First-principles data

1. cubic Al (Fm-3m, #225), pair of H atoms occupying interstitial sites, 108-atom host supercell: r2SCAN meta-GGA H–H separation in the most stable configuration found 1.99 Å
2. diffusion of the interstitial H along the Σ9 (221)[1-10] symmetric tilt grain boundary in CsCl-type NiAl: GGA-PBEsol (remark: not checked against measurements) E_m along [1-10] 0.43 eV, E_m along [11-4] 0.72 eV, minimum migration barrier over directions, relative to the bulk value -0.13 eV, migration barrier in the easiest direction minus the bulk's, plus the segregation energy -0.66 eV
3. free-standing (010) slab of polar orthorhombic (Pca21) ZrO2 with 4 cation layers, top and bottom surfaces each losing 2 O per 27 Å² cell and gaining 2 F per O lost, polar direction c: r²SCAN on r²SCAN+rVV10 geometries (remark: not checked against measurements) E_rel of the parent crystal (reference: bulk monoclinic P21/c) 50.0 meV per cation
4. (110)-oriented silicon in which every top surface atom carries one H atom, etch step H2O2(g) → H2O (near the surface, with no covalent bond to it) + O (on the site's own Si and its neighbour Si), with the surface's Si-Si parted (the first reaction of H2O2 near the Si-Si back bond of (*Si)(*SiH)2Si(OH)), lateral cell size: 1.25 nm²: transition-state theory on RPBE//r²SCAN+rVV10 (remark: r2SCAN+rVV10 missed its lab check on barriers; another bond may react more easily) log10 of the elementary-step rate per free surface site in s⁻¹ from the gas at p = 1 Torr and T = 25 °C -11.0, log10 of the elementary-step rate per free surface site in s⁻¹ from the gas at p = 1 Torr and T = 250 °C -5.5, log10 of the elementary-step rate per free surface site in s⁻¹ from the gas at p = 1 Torr and T = 600 °C -2.4
5. aqueous-phase scission of the gallium–phosphorus bond in Ga(OH)2(H2O)-PH2 (a molecular model for GaP) by the OH⁻ ion, 2 further explicit waters, etchant at 1 mol/L, an alternative to the lowest path found, hydrolysis: LC-ωPBE-D3(BJ)/SMD//B3LYP-D4 (remark: this method missed its lab check; the metal has fewer neighbors than in many solids, so may react far more easily than its film; the metal may hold too few waters; ωB97M-V's barriers on metals are below measured ones) largest free energy barrier at 25 °C measured from the reactants or any preceding minimum 94.0 kJ/mol
6. clean (100)-oriented TiN surface, surface Ti atom (bonded to 5 N, and to 2 N of the adsorbate; 0.2 Å above the adsorbate-free surface's top heavy atom) beside intact adsorbed N2O, adsorption density 0.86 nm⁻²: r²SCAN+rVV10 (remark: at best metastable, as a reacted form is lower) smallest bond length d(Ti–N) 2.16 Å, longest Ti–N bond length 2.30 Å, minimum Ti–N bond distance to the adsorbed species 1.94 Å, largest Ti(surface)–N(adsorbate) bond distance 2.25 Å
7. pristine Ru(0001), ordered monolayer of the phosphonic acid C6H7O3P (R-PO(OH)2 → RPO3H* + ½ H2, R = phenyl): rev-vdW-DF2 (remark: this kind of calculation missed its lab check) packing density with the lowest energy per molecule among 3.17, 3.97 and 4.54 3.97 molecules/nm²
8. surface reaction CH3N(CH)CH2CN(CH3)CH3(ads) + O(ads) → CH3N(C)CH2CN(CH3)CH3(ads) + OH(ads) on Ni(111): optB88-vdW//rev-vdW-DF2 (remark: the same calculation in rev-vdW-DF2 missed its lab check; a lower path, on which other bonds change too, may exist) barrier height from the separately adsorbed reactants 1.15 eV